* aqueous conversion of [Cu(C3H4N2)2(OH)(H2O)2]⁺ (square pyramidal, doublet, ligand bound by 2 ring N, protonated at ring N ×2) to [Cu(C3H3N2)(C3H4N2)(H2O)3]⁺ (square pyramidal, doublet, ligand bound by 2 ring N, protonated at ring N), balanced by liquid water; ligand, in any protonation state: pyrazole: ωB97M-V/SMD//B3LYP-D4 with 12 explicit outer waters and a learned potential's vibrations (remark: not checked against measurements; unsure by about 10 kJ/mol) standard-state Gibbs free energy change (25 °C) 8.0 kJ/mol
* aqueous conversion of [Bi(C2H4NO2)(OH)(H2O)4]⁺ (capped trigonal prismatic, singlet, ligand bound by 1 amine N and 1 carboxyl O) to [Bi(C2H4NO2)(OH)(H2O)3]⁺ (pentagonal pyramidal, singlet, ligand bound by 1 amine N and 1 carboxyl O), balanced by liquid water; ligand, in any protonation state: glycinate: ωB97M-V/SMD//B3LYP-D4 with 12 explicit outer waters and a learned potential's vibrations (remark: not checked against measurements; unsure by about 10 kJ/mol) standard-state Gibbs free energy change (25 °C) 6.0 kJ/mol
* the aqueous conversion of [Sr(C4H4O6)(H2O)6] (square antiprismatic, singlet, ligand bound by 2 carboxyl O, protonated at alcohol O ×2) to [Sr(C4H4O6)(H2O)6] (dodecahedral, singlet, ligand bound by 2 carboxyl O, protonated at alcohol O ×2), ligand, in any protonation state: L-tartrate: ωB97M-V/SMD//B3LYP-D4 with 12 explicit outer waters and a learned potential's vibrations (remark: not checked against measurements; unsure by about 10 kJ/mol) standard-state Gibbs free energy change (25 °C) 8.0 kJ/mol
* the aqueous conversion of [Au(SO4)2(H2O)2]⁻ (square planar, singlet, ligand bound by 2 sulfuryl O) to [Au(HSO4)(SO4)(OH)]⁻ (square planar, singlet, ligand bound by 3 sulfuryl O, protonated at sulfuryl O), balanced by liquid water; ligand, in any protonation state: sulfate: ωB97M-V/SMD//B3LYP-D4 with no outer waters (remark: not checked against measurements) standard-state Gibbs free energy change (25 °C) 1.4 kJ/mol
* aqueous conversion of [Cr(C2H8N2)2(H2O)2]³⁺ (octahedral, quartet, ligand bound by 4 amine N) to [Cr(C2H9N2)2(OH)2(H2O)2]³⁺ (octahedral, quartet, ligand bound by 2 amine N, protonated at amine N ×2), balanced by liquid water; ligand, in any protonation state: ethylenediamine: r2SCAN-D4/SMD//B3LYP-D4 with no outer waters (remark: not checked against measurements) standard-state Gibbs free energy change (25 °C) 12.9 kJ/mol
* the aqueous conversion of [Y(C2H4O7P2)(H2O)4]⁻ (capped trigonal prismatic, singlet, ligand bound by 3 phosphoryl O, protonated at alcohol O) to [Y(C2H5O7P2)(OH)(H2O)4]⁻ (dodecahedral, singlet, ligand bound by 3 phosphoryl O, protonated at alcohol O and phosphoryl O), balanced by liquid water; ligand, in any protonation state: 1-hydroxyethane-1,1-diphosphonate: LC-ωPBE-D3(BJ)/SMD//B3LYP-D4 with no outer waters (remark: not checked against measurements) standard-state Gibbs free energy change (25 °C) 29.0 kJ/mol
* aqueous conversion of [ReO2(C6H6O7)(OH)(H2O)] (distorted octahedral, singlet, ligand bound by 1 alcohol O and 1 carboxyl O, protonated at carboxyl O ×2) to [ReO2(C6H6O7)(OH)] (octahedral, singlet, ligand bound by 1 alcohol O and 2 carboxyl O, protonated at carboxyl O ×2), balanced by liquid water; ligand, in any protonation state: citrate: r2SCAN-D4/SMD//B3LYP-D4 with no outer waters (remark: not checked against measurements) standard-state Gibbs free energy change (25 °C) -10.7 kJ/mol
* aqueous conversion of [TiO(C2H3NO2)(OH)2]²⁻ (distorted square pyramidal, singlet, ligand bound by 1 O on N and 1 carbonyl O) to [TiO(C2H4NO2)(OH)3]²⁻ (octahedral, singlet, ligand bound by 1 O on N and 1 carbonyl O, protonated at amide N), balanced by liquid water; ligand, in any protonation state: acetohydroxamate: ωB97M-V/SMD//B3LYP-D4 with no outer waters (remark: not checked against measurements) standard-state Gibbs free energy change (25 °C) 28.0 kJ/mol
* aqueous conversion of [Fe(C4H5NO4)(H2O)3]⁺ (distorted octahedral, sextet, ligand bound by 1 amine N and 2 carboxyl O) to [Fe(C4H5NO4)(H2O)3]⁺ (octahedral, sextet, ligand bound by 1 amine N and 2 carboxyl O), ligand, in any protonation state: iminodiacetate: ωB97M-V/SMD//B3LYP-D4 with no outer waters (remark: not checked against measurements) standard-state Gibbs free energy change (25 °C) -0.3 kJ/mol
* aqueous conversion of [TeO(C2H5NO2)(OH)2] (seesaw, singlet, ligand bound by 1 carboxyl O, protonated at amine N) to [TeO(C2H4NO2)(OH)] (seesaw, singlet, ligand bound by 1 amine N and 1 carboxyl O), balanced by liquid water; ligand, in any protonation state: glycinate: r2SCAN-D4/SMD//B3LYP-D4 with no outer waters (remark: not checked against measurements) standard-state Gibbs free energy change (25 °C) 20.2 kJ/mol
* aqueous conversion of [Co(C3H3O4)(H2O)5]²⁺ (octahedral, singlet, ligand bound by 1 carboxyl O, protonated at carboxyl O) to [Co(C3H4O4)(OH)(H2O)4]²⁺ (octahedral, quintet, ligand bound by 1 carboxyl O, protonated at carboxyl O ×2), balanced by liquid water; ligand, in any protonation state: malonate: PBE0-D3(BJ)/SMD//B3LYP-D4 with no outer waters (remark: not checked against measurements) standard-state Gibbs free energy change (25 °C) 3.0 kJ/mol
* aqueous conversion of [Cu(C8H4O4)(H2O)5] (octahedral, doublet, ligand bound by 1 carboxyl O) to [Cu(C8H4O4)(H2O)2] (square planar, doublet, ligand bound by 2 carboxyl O), balanced by liquid water; ligand, in any protonation state: phthalate: r2SCAN-D4/SMD//B3LYP-D4 with no outer waters (remark: not checked against measurements) standard-state Gibbs free energy change (25 °C) -3.9 kJ/mol
* the aqueous conversion of [TiO(C3H4O3)(OH)2]²⁻ (distorted trigonal bipyramidal, singlet, ligand bound by 1 alcohol O and 1 carboxyl O) to [Ti(C3H4O3)(OH)4]²⁻ (octahedral, singlet, ligand bound by 1 alcohol O and 1 carboxyl O), balanced by liquid water; ligand, in any protonation state: L-lactate: PBE0-D3(BJ)/SMD//B3LYP-D4 with no outer waters (remark: not checked against measurements) standard-state Gibbs free energy change (25 °C) 16.5 kJ/mol
* the aqueous conversion of [Pd(C2H7NO)2]²⁺ (square planar, singlet, ligand bound by 2 alcohol OH and 2 amine N, protonated at coordinated alcohol O ×2) to [Pd(C2H7NO)2(H2O)]²⁺ (square planar, singlet, ligand bound by 1 alcohol OH and 2 amine N, protonated at alcohol O and coordinated alcohol O), balanced by liquid water; ligand, in any protonation state: ethanolamine: ωB97M-V/SMD//B3LYP-D4 with no outer waters (remark: not checked against measurements) standard-state Gibbs free energy change (25 °C) 12.8 kJ/mol
* aqueous conversion of [As(C3H3O4)2(OH)4]⁻ (octahedral, singlet, ligand bound by 2 carboxyl O, protonated at carboxyl O ×2) to [As(C3H2O4)(C3H3O4)(OH)3]⁻ (octahedral, singlet, ligand bound by 3 carboxyl O, protonated at carboxyl O), balanced by liquid water; ligand, in any protonation state: malonate: ωB97M-V/SMD//B3LYP-D4 with 12 explicit outer waters and a learned potential's vibrations (remark: not checked against measurements; unsure by about 10 kJ/mol) standard-state Gibbs free energy change (25 °C) 25.0 kJ/mol
* aqueous conversion of [Pd(C2H3O2)2(H2O)2] (square planar, singlet, ligand bound by 2 carboxyl O) to [Pd(C2H3O2)2(H2O)] (square planar, singlet, ligand bound by 3 carboxyl O), balanced by liquid water; ligand, in any protonation state: acetate: r2SCAN-D4/SMD//B3LYP-D4 with no outer waters (remark: not checked against measurements) standard-state Gibbs free energy change (25 °C) 15.4 kJ/mol